Computed values

orthorhombic Y3SbSe6 (space group Cmc2_1, #36); r²SCAN+rVV10; E_hull 71 meV per atom; cohesive energy 4.85 eV atom⁻¹; theoretical density 5.34 g/cc; energy of formation including the spin-orbit interaction -1.642 eV atom⁻¹
orthorhombic GdPd (space group Cmcm, #63); DFT-r2SCAN; colour parameter L* 76; colour parameter a* -1; b* 8; metric chroma C*ab 9
Ca2Cu3AgGa4 (space group P-4m2); DFT-r2SCAN; abs. cross section per particle volume (small sphere in water, 400–700 nm) 30 μm²/μm³; abs. cross section per particle volume (small sphere in water, 700–1350 nm) 3.5 μm²/μm³
tetragonal LaZnSbO (space group P4/nmm, #129); DFT-r2SCAN; calculated smallest valence-to-conduction band separation at the same k-point 0.20 eV; calculated Eg^SOC 0.00 eV
Rh6PdPt (space group P4/mmm); DFT-r2SCAN; imaginary part of the interband dielectric function at 0.5 eV 154; imaginary part of the interband dielectric function at 0.75 eV 80; imaginary part of the interband dielectric function at 1 eV 61; imaginary part of the interband dielectric function at 1.25 eV 51; imaginary part of the interband dielectric function at 1.5 eV 40; imaginary part of the interband dielectric function at 2 eV 28
orthorhombic Pd2PtGe2 (space group Cmc2_1, #36); DFT-r2SCAN; colour parameter L* 79; colour parameter a* 0.00; b* 7; metric chroma C*ab 7
tetragonal LaMg2Sn (space group P4/mmm, #123); DFT-r2SCAN; abs. cross section per particle volume (small sphere in water, 400–700 nm) 19 μm²/μm³; abs. cross section per particle volume (small sphere in water, 700–1350 nm) 5.5 μm²/μm³
SrCaMnTiO6 (space group Pma2); r²SCAN+U; ΔEf -2.98 eV atom⁻¹
tetragonal La2Co3IrAs4 (space group P-4m2, #115); DFT-r2SCAN; ħω_p 2.44 eV; root-mean-square Fermi velocity 2.88 ×10⁵ m/s; interconnect figure of merit ρλ 27.5 ×10⁻¹⁶ Ω m²; lowest free-carrier plasma energy 1.93 eV; max. plasma freq. 2.65 eV; ρ × λ (best axis) 24.1 ×10⁻¹⁶ Ω m²
monoclinic La6RhAu2 (space group P2_1/c, #14); DFT-r2SCAN; net spin magnetisation including spin-orbit coupling 0.61 μB per formula unit
cubic HfCoRhIn (space group F-43m, #216); DFT-r2SCAN; Hf 5d partial density of states at the Fermi level per eV per Hf atom 0.38; Co 3d partial density of states at the Fermi level per eV per Co atom 0.22; Rh 4d partial density of states at the Fermi level per eV per Rh atom 0.27; In 5s partial density of states at the Fermi level per eV per In atom 0.016; In 5p partial density of states at the Fermi level per eV per In atom 0.19
trigonal Ba3BiTe2O9 (space group P-3m1, #164); DFT-r2SCAN; Te–O nearest-neighbor distance 2.03 Å; Bi–O nearest-neighbor distance 2.30 Å; Ba–O nearest-neighbor distance 2.99 Å